Simulation summary

compound, symmetry, case, functional, remark, result
wurtzite gallium(III) nitride, P6_3mc, "point defect N_Ga, charge +1, spin 1/2, about C3v symmetry, nucleus: Ga with 4 N at 1.95 to 1.97 Å, 5.57 Å from the atom with the most spin", r2SCAN on HSE06 geometries, -, quadrupole coupling eQVzz/h of ⁶⁹Ga 6.12 MHz; net spin on the atom (in its Voronoi cell) 0.000 electrons
IGZO (InGaZnO4), P2/m, "point defect Ir_Ga, Ga and Zn ordered in rows, charge +1, spin 1/2, about Cs symmetry, nucleus: Ga with 5 O at 1.85 to 2.20 Å, 3.43 Å from the atom with the most spin, mean of 2 alike", r2SCAN on HSE06 geometries, -, quadrupole coupling eQVzz/h of ⁶⁹Ga -13.5 MHz; net spin on the atom (in its Voronoi cell) 0.013 electrons
beta-Ga2O3, C2/m, "interstitial C, charge +3, spin 1/2, about Cs symmetry, nucleus: Ga with 6 O at 1.92 to 2.10 Å, 4.59 Å from the atom with the most spin", DFT-HSE06, this charge is never the stable one, quadrupole coupling eQVzz/h of ⁶⁹Ga 14.6 MHz; field-gradient asymmetry η 0.54; net spin on the atom (in its Voronoi cell) 0.002 electrons; net s spin on the atom (in its PAW sphere) 0.001 electrons; net p spin on the atom (in its PAW sphere) 0.001 electrons